Within optPBE-vdW, the (110) facet of RuIr2Co (P4/mmm, No. 123) (3.8 Å thin film) (remark: doubtful: it includes the strain energy of another functional's geometry) is found to have a surface energy per unit area of 2.97 J m-2.